At the rVV10 level, a Sb atom occupying a Ti lattice site in 1T-TiTe2 in P-3m1, No. 164 (1 out of 9) shows a density of states within about 0.4 eV of the Fermi level of 0.545 states/eV per atom.
According to GGA-PBEsol, Zr2RuRh in Amm2 has a transverse speed of sound in a polycrystal of 2.528 km/s and an elastic Debye temperature of 326.8 K.
According to r²SCAN, Zr2VCoCu2 in C2/m, No. 12 has a calculated band gap of 0.00 eV.
At the WC level, the (110) face of ZrPdIn2 in Cmcm, No. 63 (8.1 Å thick) shows a density of states within about 0.2 eV of the Fermi level of 0.565 states/eV per atom.
According to r²SCAN, the (10-11) surface of Pd2CuIn4 in R-3m (10.9 Å film) has a work function of 3.99 eV.
According to revTPSS, Cr2Rh in Fd-3m has a density of states within about 0.4 eV of the Fermi level of 0.847 states/eV per atom.
According to r²SCAN+D3(BJ), a Bi atom occupying a Mo lattice site (site 1 of 2) in ZrTaMo2S8 in Pmm2, No. 25 (1 out of 4) has a lattice constant a of 3.428 Å, a lattice constant b of 12.21 Å, a lattice constant c of 5.826 Å, a mean distance from the doped site to its 6 nearest neighbours of 2.686 Å and a change in volume per atom of 5.184 %.
At the rVV10 level, a 2D slab of Ag2TeI6 in P-31m, No. 162 (layer count 1) shows a calculated smallest direct gap of 1.327 eV.
According to rVV10, an Ir atom occupying a S lattice site (site 2 of 3) in TiS3 in P21/m, No. 11 (1 out of 24) has a substitution energy of 2.72 eV.
According to HSE, MoNiAu2 in P4mm, No. 99 has a calculated band gap of 0.00 eV.
At the r²SCAN+SOC level, a P atom occupying a C lattice site (site 2 of 2) in HfTi7C2N2 in Pmm2, No. 25 (1 out of 8) (remark: doubtful: it includes the strain energy of another functional's geometry) shows a substitution energy of 0.56 eV.
At the r²SCAN+rVV10 level, the (100) face of ScNiSi3 in Cmmm, No. 65 (3.8 Å thick) shows a surface energy of 1.79 J/m2.
According to GGA-PBEsol, the (100) surface of Hf2CrSi2 in P4/mbm (9.6 Å film) has a surface energy of 2.65 J/m2.
At the PET-OMat-S (machine-learned potential) level, MgSc6Sn in P-6m2, No. 187 shows a bulk modulus of 56 GPa.
At the r²SCAN+rVV10 level, Ni5AlSe2 in I4/mmm, No. 139 shows a volume of 14.4 Å³/atom.
At the optB88-vdW level, a Rh atom occupying a Cu lattice site in chalcopyrite CuInS2 (1 out of 8) (remark: doubtful: it includes the strain energy of another functional's geometry) shows a substitution energy of 1.61 eV.